{"compound": "heazlewoodite (trinickel disulphide)", "system": "-2.4% uniaxial strain along [11-20]", "method": "MS2", "density of states N(E) averaged over approximately EF ± 0.2 eV [states/eV per atom]": 0.402, "total energy per atom referenced to zero strain [meV/atom]": 4.246, "uniaxial stress (tension positive) [GPa]": -4.094}
{"compound": "Zr₂InC MAX phase", "space_group": "P6₃/mmc, No. 194", "system": "+3% biaxial strain in the (0001) plane", "method": "DFT-r2SCAN", "density of states N(E) averaged over approximately EF ± 0.2 eV [states/eV per atom]": 0.273, "total energy per atom referenced to zero strain [meV/atom]": 28.77, "average in-plane stress (tensile positive) [GPa]": 8.005}
{"compound": "In3GaNSb3", "space_group": "Pmm2", "method": "DFT-PBE", "density of states N(E) averaged over approximately EF ± 0.2 eV [states/eV per atom]": 0.198}
{"compound": "WP", "space_group": "P-6m2", "system": "on the lattice of NbP", "method": "LDA+SOC", "density of states N(E) averaged over approximately EF ± 0.2 eV [states/eV per atom]": 0.436, "Fermi velocity averaged over the Fermi surface [10⁵ m/s]": 6.056}
{"compound": "orthorhombic TaNb₃C₂N₂", "space_group": "Pmm2, No. 25", "system": "-1.5% biaxial strain in the (100) plane", "method": "DFT-PBEsol", "remark": "doubtful: the k-mesh, or the interpolation on it, may be too coarse", "density of states N(E) averaged over approximately EF ± 0.2 eV [states/eV per atom]": 0.443}
{"compound": "trigonal HfTiNb₂C₂N₂", "space_group": "P3m1, No. 156", "system": "+1% uniaxial strain along [11-20]", "method": "AM05", "density of states N(E) averaged over approximately EF ± 0.2 eV [states/eV per atom]": 0.224, "total energy per atom referenced to zero strain [meV/atom]": 1.521, "uniaxial stress (tension positive) [GPa]": 4.699}
{"compound": "orthorhombic CoZrH₃", "space_group": "Cmcm, No. 63", "system": "spins alternating (001) planes", "method": "LDA (VWN)", "density of states N(E) averaged over approximately EF ± 0.2 eV [states/eV per atom]": 0.505, "highest spin moment of any atom [Bohr magnetons]": 0.000}
{"compound": "monoclinic Sb₂RuAlO₆", "space_group": "C2/m, No. 12", "system": "at 12 GPa", "method": "DFT (LDA)", "density of states N(E) averaged over approximately EF ± 0.2 eV [states/eV per atom]": 0.368}
{"compound": "CsCl-type rhodium aluminide", "system": "at 3 GPa", "method": "DFT-PBEsol", "density of states N(E) averaged over approximately EF ± 0.2 eV [states/eV per atom]": 0.266, "Fermi velocity averaged over the Fermi surface [10⁵ m/s]": 5.756}
{"compound": "tetragonal HfZrC₂", "space_group": "P4/mmm, No. 123", "method": "DFT-r2SCAN", "density of states N(E) averaged over approximately EF ± 0.2 eV [states/eV per atom]": 0.119}
{"compound": "Pt3IrGe2Si2", "space_group": "Pm", "method": "DFT-PBE", "density of states N(E) averaged over approximately EF ± 0.2 eV [states/eV per atom]": 0.265}
{"compound": "inverse Heusler Mn2NiSi", "space_group": "F-43m", "method": "DFT-PBEsol", "remark": "not the ground state", "density of states N(E) averaged over approximately EF ± 0.2 eV [states/eV per atom]": 1.069, "Fermi velocity averaged over the Fermi surface [10⁵ m/s]": 1.498, "spin polarization P close to the Fermi level [%]": 24.09, "highest spin moment of any atom [Bohr magnetons]": 2.499}